crystal; case; functional; remark; result
the reaction Co(iPr-dad)2* → Co(iPr-dad)* + iPr-dad* on Co/Si-terminated CoSi(100) precovered with 15.4 Si per nm²; 1.56 nm² cell, iPr-dad: 1,4-diisopropyl-1,4-diazabutadiene; rev-vdW-DF2; "this method puts whole depositions too far uphill; the surface itself rearranges; an adsorbed state may be short-lived; the layer rearranges into a higher form than its reference, and a lower one may exist; the layer is metastable"; reaction energy (each species adsorbed separately) -3.01 eV
oxygen vacancy in amorphous In–Sn–O (In:Sn = 1:1); 10 sampled sites that can trap electrons, Fermi level at the conduction band minimum; HSE06 (relaxed in HSE06); "a learned potential made the glass; not checked against measurements"; "share of sites whose stable charge is +2 80 %; share of sites whose stable charge is 0 20 %"
reaction Al(Me-amd)I2* → Al(Me-amd)I* + I* on Al/Cu-terminated θ-CuAl2(101); Me-amd: N,N'-dimethylacetamidinate; harmonic transition-state theory on rev-vdW-DF2; "this method missed its lab check on barriers; the saddle has no imaginary mode on a rigid slab"; "log10 of the forward rate constant in s⁻¹ (200 °C) 12.0; log10 of the forward rate constant in s⁻¹ (300 °C) 12.1; log10 of the forward rate constant in s⁻¹ (400 °C) 12.2; log10 of the backward rate constant in s⁻¹ (300 °C, per site at unit coverages) 10.4; log10 of the reaction probability per collision from the gas (300 °C) 0.0"
pre-reaction complex of the gas-phase protolysis Ta(CH3)3Cl2 + CH3OH → Ta(CH3O)(CH3)3Cl + HCl; singlet; PBE0-D3(BJ)//ωB97X-D3(BJ); not checked against measurements; enthalpy at 298 K relative to the separated reactants -25.6 kJ/mol
Mn substituted for Si at the (211) twin boundary of C11b-type MoSi2; one solute atom per 0.85 nm²; PBEsol; not checked against measurements; Rice-Wang change in the work of separation per solute atom (negative if embrittling) (solute left where the cleavage finds it) 0.51 eV
clean TiN(100) surface; W atom (bonded to 5 Cl, and to N of the surface) of intact adsorbed WCl5, coverage 0.86 per nm²; RPBE ΔSCF on r2SCAN+rVV10 geometries; "not checked against measurements; about the mean of a spin-split line; less sure for a transition metal in a compound"; core-level W 4f7/2 binding-energy shift (relative to W bonded to 6 F in gaseous WF6, after adding the adsorbate-free surface's work function) -10.44 eV
an N vacancy with added H near the interface of Si3N4 on the polar faces of GaN; 5.1 Å into the amorphous Si3N4 from interface 1, the Ga face, (0001), of GaN against Si3N4; HSE06; "one site in one model; the passivant doesn't stay bonded at the defect; its rebonding leaves an atom further out short of a bond; its depth differs with its charge"; "net spin moment (charge state 0) 0.00 μB; length of the H atom's shortest bond, to N (charge state 0) 1.018 Å; intrinsic atomic orbital (IAO) charge of the H atom (charge state 0) 0.31 e"
Cl2 adsorbed on fluorinated rutile SnO2(110), with 4.7 terminal F and 4.7 bridging F per nm²; coverage 0.78 per nm², intact; rev-vdW-DF2//r2SCAN+rVV10; "not checked against measurements; the gap nearly closes, so it's sensitive to the cell and method; depends on the slab's thickness"; adsorption energy (negative if bound) -0.27 eV